Computed values

rev-vdW-DF2//r²SCAN+rVV10 predicts that the etch step *RuCl2 + *Cl → RuCl3(g) (the Ru is an adatom, and takes Cl from the terrace) on Ru(0001) with a terrace Cl density of 6.0 per nm² (cell area 1.01 nm²) (remark: not checked against measurements; the product is barely a minimum) has a surface reaction energy before product desorption of 0.08 eV.